compound & case & theory & remark & result \\
\hline
5-layer stack of WSe2 in AbA BcB CbC AcA CbC stacking & stacking notation starts at the bottom, capitals mark anions & optB86b-vdW & not checked against measurements & E$_{v}$ vs. top-surface vacuum level -5.065 eV; CB edge position vs. top vacuum level -3.989 eV \\
AbA/BcB/AbA/CaC/AbA-stacked 5-layer MoS$_{2}$ & stacking notation starts at the bottom, capitals mark anions & rev-vdW-DF2 with spin-orbit coupling & not checked against measurements & vacuum-aligned VBM at Γ (upper-side vacuum) -5.509 eV; VBM weight on layer 1 from the bottom 10 %; VBM weight on layer 2 from the bottom 42 %; VBM weight on layer 3 from the bottom 34 %; VBM weight on layer 4 from the bottom 12 %; VBM weight on layer 5 from the bottom 2 % \\